Formula & Space group & Case & Theory & Remark & Result \\
\hline
Sn7SiGe8 & P1 & Sb substituting for Ge (site 2 of 8), 1 in 16 & r2SCAN meta-GGA & - & lattice constant a 4.313 Å; lattice constant b 7.469 Å; lattice constant c 14.71 Å; mean distance from the doped site to its 4 nearest neighbours 2.819 Å; change in volume per atom 1.879 % \\
SrScAgSSe2 & Cmcm & - & DFT (PBEsol) & - & lattice constant a 3.995 Å; lattice constant b 13.26 Å; lattice constant c 9.997 Å \\
calcium platinum gold germanide Ca2Pt3AuGe4 & C222 & - & r2SCAN meta-GGA & - & lattice constant a 6.173 Å; lattice constant b 6.180 Å; lattice constant c 10.06 Å \\
Na2AgAuTe2 & P-6m2 & - & r2SCAN meta-GGA & - & lattice constant a 4.695 Å; lattice constant c 8.323 Å; density 6.333 g/cm³; mean distance to the nearest neighbour 2.946 Å; shortest distance between two atoms 2.711 Å \\
yttrium aluminum nitride YAlN2 & Pna2_1 & - & HSE06 hybrid DFT & - & lattice constant a 5.959 Å; lattice constant b 6.992 Å; lattice constant c 5.237 Å; density 4.380 g/cm³; mean distance to the nearest neighbour 1.973 Å; shortest distance between two atoms 1.876 Å \\
Mg3Rh2Cu & P4/mmm & - & r2SCAN meta-GGA & - & lattice constant a 3.149 Å; lattice constant c 8.974 Å; density 6.388 g/cm³; mean distance to the nearest neighbour 2.656 Å; shortest distance between two atoms 2.629 Å \\
Co2Ag2Cu3 intermetallic & Cm & Pb substituting for Ag (Pb_Ag) (next to 4 Ag, 5 Co and 3 Cu), 1 in every 10 substituted & DFT (PBEsol) & - & lattice constant a 8.597 Å; lattice constant b 2.661 Å; lattice constant c 7.908 Å; mean distance from the doped site to its 12 nearest neighbours 2.742 Å; change in volume per atom 1.540 % \\
barium bismuth fluoride BaBi2F12 & P-1 & O substituting for F (O_F) (site 4 of 6), 1 in every 24 substituted & r2SCAN+D3(BJ) & - & lattice constant a 4.990 Å; lattice constant b 4.991 Å; lattice constant c 9.059 Å; mean distance from the doped site to its nearest neighbour 2.063 Å; change in volume per atom -0.210 % \\
In2CrTeO8 & Cmmm & Br substituting for O (Br_O) (next to 1 Cr), 1 in every 16 substituted & r2SCAN meta-GGA & - & lattice constant a 6.829 Å; lattice constant b 6.888 Å; lattice constant c 6.316 Å; mean distance from the doped site to its nearest neighbour 2.322 Å; change in volume per atom 5.498 % \\
MnI2O6 & P2_1 & N substituting for O (N_O) (site 6 of 6), dopant: N, 8.33% & r2SCAN meta-GGA & not the ground state & lattice constant a 5.534 Å; lattice constant c 9.504 Å \\
CaMgGa2Al intermetallic & I-4m2 & - & r2SCAN meta-GGA & - & lattice constant a 4.278 Å; lattice constant c 11.39 Å; density 3.676 g/cm³; mean distance to the nearest neighbour 2.712 Å; shortest distance between two atoms 2.466 Å \\
Pt5Au intermetallic & P4/mmm & - & r2SCAN meta-GGA & - & lattice constant a 2.810 Å; lattice constant c 11.89 Å; density 20.75 g/cm³; mean distance to the nearest neighbour 2.778 Å; shortest distance between two atoms 2.769 Å \\
pyrite-type platinum pernitride & - & W substituting for Pt (W_Pt), 1 in every 8 substituted & r2SCAN meta-GGA & - & lattice constant a 4.855 Å; mean distance from the doped site to its 6 nearest neighbours 2.104 Å; change in volume per atom 1.652 % \\
Y3PSb2 & I4/mmm & - & r2SCAN meta-GGA & - & lattice constant a 4.282 Å; lattice constant c 18.07 Å; density 5.425 g/cm³; mean distance to the nearest neighbour 2.929 Å; shortest distance between two atoms 2.825 Å \\
Hf3Pd3Zn2 intermetallic & P6_3/mcm & Li substituting for Pd (Li_Pd), 1 in every 12 substituted & r2SCAN meta-GGA & - & lattice constant a 7.855 Å; lattice constant c 5.183 Å; mean distance from the doped site to its 11 nearest neighbours 2.810 Å; change in volume per atom -0.220 % \\
chalcopyrite magnesium germanium arsenide & - & - & r2SCAN meta-GGA & - & lattice constant a 5.962 Å; lattice constant c 11.10 Å \\
Cu3Au-type Pt3Sn & - & Ge substituting for Sn (Ge_Sn), 1 in every 8 substituted & r2SCAN meta-GGA & - & lattice constant a 4.014 Å; mean distance from the doped site to its 12 nearest neighbours 2.810 Å; change in volume per atom -0.809 % \\
barium tungsten oxide BaW4O12 & Im-3m & - & r2SCAN meta-GGA & - & lattice constant a 7.722 Å \\
cesium rubidium indium iodide Cs2RbInI4 & P2/m & - & HSE06 hybrid DFT & - & lattice constant a 9.208 Å; lattice constant b 5.321 Å; lattice constant c 9.231 Å \\
Mg4Pt3 intermetallic & R-3m & - & r2SCAN meta-GGA & - & lattice constant a 4.452 Å; lattice constant c 21.27 Å \\
Ga7P3As3Sb & Cm & - & r2SCAN meta-GGA & - & lattice constant a 6.906 Å; lattice constant b 3.990 Å; lattice constant c 22.96 Å \\
Na2CdSTe & P3m1 & - & HSE06 hybrid DFT & - & lattice constant a 4.600 Å; lattice constant c 7.249 Å; density 3.975 g/cm³; mean distance to the nearest neighbour 2.740 Å; shortest distance between two atoms 2.540 Å \\
Nb3Au2 & I4/mmm & W substituting for Nb (next to 2 Au and 12 Nb), 6.67% W & r2SCAN meta-GGA & - & lattice constant a 3.389 Å; lattice constant c 15.31 Å; mean distance from the doped site to its 14 nearest neighbours 3.016 Å; change in volume per atom -0.592 % \\
SrSnF6 & P312 & Sb substituting for Sn, 1 in 6 & HSE06 hybrid DFT & - & lattice constant a 5.572 Å; lattice constant c 5.305 Å; mean distance from the doped site to its 6 nearest neighbours 2.033 Å; change in volume per atom 0.771 % \\